With rev-vdW-DF2, we obtain for K$_{2}$Ca$_{2}$Cl$_{5}$Br [Cmmm, #65] a lowest optical phonon at the zone centre (negative if imaginary) of -57.73 cm⁻¹.
Experiment gives unstrained ZnCO3 (R-3c) a refractive index of 1.7. Experiment gives unstrained ZnCO3 (smithsonite, R-3c) a size of the birefringence of 0.225 (at 589 nm, uniaxial negative). With PBEsol, we obtain for calcite-type zinc(II) carbonate (+0.8% biaxial strain parallel to (0001)) a lowest optical phonon at the zone centre (negative if imaginary) of 143.3 cm⁻¹, a mean electronic relative permittivity of 3.518, a long-wavelength refractive index (mean over directions) of 1.876 and a birefringence (extraordinary less ordinary index) of -0.260.
With PET-OMat-S (machine-learned potential), we obtain for CoPdAgIn [F-43m, #216] (P = 4 GPa) a lowest optical phonon at the zone centre (negative if imaginary) of 115.9 cm⁻¹.
Calculations on Tl$_{2}$OsCl$_{3}$Br$_{3}$ [Fmm2, #42] with MACE-MPA-0 (machine-learned potential) yield a lowest optical phonon at the zone centre (negative if imaginary) of -25.65 cm⁻¹.
Calculations on magnesium orthogermanate (Mg$_{2}$GeO$_{4}$) [P-3m1, #164] with PBEsol yield a lowest optical phonon at the zone centre (negative if imaginary) of 121.3 cm⁻¹.
Calculations on Al2PAs [P-4m2] (+3% shear strain between [100] and [001]) with PBE yield a lowest optical phonon at the zone centre (negative if imaginary) of 120.8 cm⁻¹, a mean electronic relative permittivity of 8.819 and a long-wavelength refractive index (mean over directions) of 2.970.
Calculations on Ga4PAsSb2 [I-4] with MACE-MPA-0 (machine-learned potential) yield a lowest optical phonon at the zone centre (negative if imaginary) of 64.59 cm⁻¹.
With PET-OMat-S (machine-learned potential), we obtain for CdHg$_{5}$S$_{6}$ [Pm, #6] a lowest optical phonon at the zone centre (negative if imaginary) of 24.96 cm⁻¹.
Calculations on a 2D slab of BiSbTe$_{3}$ with MACE-MPA-0 (machine-learned potential) yield a lowest optical phonon at the zone centre (negative if imaginary) of 40.64 cm⁻¹.
With PBE, we obtain for yttrium orthoscandate (YScO$_{3}$) [P3m1, #156] a lowest optical phonon at the zone centre (negative if imaginary) of 148.5 cm⁻¹, a mean electronic relative permittivity of 4.756, a long-wavelength refractive index (mean over directions) of 2.181 and a birefringence (extraordinary less ordinary index) of -0.069.
Calculations on InB5As2Sb4 [P3m1] with PET-MAD-S 1.6 (machine-learned potential) yield a lowest optical phonon at the zone centre (negative if imaginary) of 37.23 cm⁻¹.
Calculations on YSc2InN4 [I4/mmm] (+6.75% shear strain between [110] and [001]) with PBEsol (remark: doubtful: two programs disagree under PBEsol) yield a lowest optical phonon at the zone centre (negative if imaginary) of 97.08 cm⁻¹.
With PBE, we obtain for Pt$_{3}$Al [Pm-3m, #221] (lattice fixed to that of Pt$_{3}$Ni) a lowest optical phonon at the zone centre (negative if imaginary) of 103.7 cm⁻¹.
Calculations on TiPBr [P-6m2, #187] (+1.5% biaxial strain parallel to (0001)) with rVV10 yield a lowest optical phonon at the zone centre (negative if imaginary) of 13.72 cm⁻¹.
With PET-OMat-S (machine-learned potential), we obtain for Mg4SiGe3 [Amm2] a lowest optical phonon at the zone centre (negative if imaginary) of 36.82 cm⁻¹.
Calculations on CuZnO2 [P4/mmm] with PBE yield a lowest optical phonon at the zone centre (negative if imaginary) of 133.4 cm⁻¹.
With PBEsol, we obtain for CuPt-ordered InGaP$_{2}$ [R3m, #160] (P = 1 GPa) a lowest optical phonon at the zone centre (negative if imaginary) of 60.80 cm⁻¹.
With SevenNet-l3i5+D3(BJ) (machine-learned potential), we obtain for In$_{2}$PAs [P-4m2, #115] ([001]–[100] shear strain: +2.25%) a lowest optical phonon at the zone centre (negative if imaginary) of 59.79 cm⁻¹.
Calculations on Hf$_{3}$ZrN$_{2}$ [Amm2, #38] with PET-OMat-S (machine-learned potential) yield a lowest optical phonon at the zone centre (negative if imaginary) of 45.19 cm⁻¹.
Calculations on YAl$_{3}$Ga$_{2}$N$_{6}$ [P3m1, #156] ((0001) in-plane biaxial strain of -3.6%, no out-of-plane cell relaxation) with PBEsol yield a lowest optical phonon at the zone centre (negative if imaginary) of 68.03 cm⁻¹.
Calculations on SnGeSi$_{4}$ [P3m1, #156] (+1.5% uniaxial deformation along [1-100]) with MACE-MPA-0 (machine-learned potential) yield a lowest optical phonon at the zone centre (negative if imaginary) of 68.51 cm⁻¹.
Calculations on CuMgS$_{2}$ [P-4m2, #115] with PBE yield a lowest optical phonon at the zone centre (negative if imaginary) of 99.51 cm⁻¹.
With PET-OMAD-S (machine-learned potential), we obtain for WMoO6 [P6/mmm] a lowest optical phonon at the zone centre (negative if imaginary) of -279.7 cm⁻¹.
Calculations on TiW [Pm-3m] (+1.2% uniaxial strain along [111]) with EAM (force field) yield a lowest optical phonon at the zone centre (negative if imaginary) of 238.7 cm⁻¹.
With SevenNet-0 (machine-learned potential), we obtain for Cd$_{2}$SSe [P-6m2, #187] (-1.2% biaxial strain parallel to (0001)) a lowest optical phonon at the zone centre (negative if imaginary) of 52.93 cm⁻¹.
With PBE+D3(BJ), we obtain for BeZnSeTe [Pmm2, #25] (+2.4% biaxial strain parallel to (100)) a lowest optical phonon at the zone centre (negative if imaginary) of 43.13 cm⁻¹.
Calculations on potassium hexafluorobromate(V) (KBrF$_{6}$) [R-3, #148] with SevenNet-l3i5 (machine-learned potential) yield a lowest optical phonon at the zone centre (negative if imaginary) of 14.18 cm⁻¹.
With PET-OMat-S (machine-learned potential), we obtain for strontium disilicide (SrSi$_{2}$) [P-3m1, #164] a lowest optical phonon at the zone centre (negative if imaginary) of 152.9 cm⁻¹.
With LDA, we obtain for ZnCdTe$_{2}$ [P-4m2, #115] (+1.2% biaxial strain parallel to (001)) a lowest optical phonon at the zone centre (negative if imaginary) of 45.56 cm⁻¹.
With SevenNet-0 (machine-learned potential), we obtain for InGaAl2O6 [Cm] (-3% biaxial strain in the (010) plane) a lowest optical phonon at the zone centre (negative if imaginary) of 91.02 cm⁻¹.
With PBEsol, we obtain for ZnSnSi$_{2}$O$_{7}$ [C2, #5] a lowest optical phonon at the zone centre (negative if imaginary) of 41.25 cm⁻¹.
Calculations on tetragonal yttrium oxide chloride [P4/nmm, #129] ([001]–[100] shear strain: +1.12%) with PBE yield a lowest optical phonon at the zone centre (negative if imaginary) of 83.36 cm⁻¹, a mean electronic relative permittivity of 4.257 and a long-wavelength refractive index (mean over directions) of 2.063.